Simulation summary

r2SCAN meta-GGA gives ordered CaZr$_{0.5}$Ti$_{0.5}$O$_{3}$ in #123 a heat of formation of -3.41 eV/atom.
HSE06 hybrid DFT predicts that ordered InSnSb$_{0.25}$P$_{0.75}$ in #215 (remark: doubtful: it includes the strain energy of another functional's geometry) has a heat of formation of 0.42 eV/atom.
rev-vdW-DF2 predicts that RbAs$_{4}$N$_{3}$O$_{6}$ in #191 has a conduction-band effective mass of 0.41 mₑ.
r2SCAN meta-GGA predicts that Mg2YSbO6 in R3 (+2.4% shear strain between [0001] and [1-100]) (remark: doubtful) has an orientationally averaged effective hole mass (harmonic average) of 3.705 mₑ.